DFT results

* amorphous InGaZnO4, O atom (bonded to 2 Ga and 1 Zn; 3.86 Å from the defect) at an O vacancy (charge +2; the missing O was bonded to 2 In and 1 Zn; nearest metals In at 2.2 Å, Ga at 2.4 Å, Zn at 2.7 Å, Ga at 3.0 Å and In at 3.0 Å): LAK on r2SCAN geometries (remark: such values missed their lab check; a learned potential made the glass) ¹⁷O quadrupolar coupling constant C_Q -3.56 MHz